DFT results

Task: estimate the DFT (r2SCAN) result for pentatungsten trisilicide in #140 (W₅Si₃-type crystal, [100] tensile test, cell otherwise free to relax).
Answer: distance between the W-Si neighbours that the load stretches most (at 12.5% tensile strain) 2.858 Å, distance between the W-Si neighbours that the load stretches most (at 15% tensile strain) 2.932 Å, distance between the W-Si neighbours that the load stretches most (at 17.5% tensile strain) 3.011 Å, distance between the W-Si neighbours that the load stretches most (at 20% tensile strain) 3.093 Å, distance between the W-Si neighbours that the load stretches most (at 22.5% tensile strain) 3.172 Å and distance between the W-Si neighbours that the load stretches most (at 25% tensile strain) 3.298 Å